| compound | symmetry | theory | formation energy [eV atom⁻¹] |
|---|---|---|---|
| Tl₂PtI₄Cl₂ | P2₁/c | r2SCAN+rVV10 | -0.64 |